formula & space group & system & theory & E$_{vac}$ − E$_{VBM}$ [eV] \\
\hline
tetragonal CsIF & No. 139 & (101) face, d$_{slab}$ = 8.5 Å & HSE06 & 5.10 \\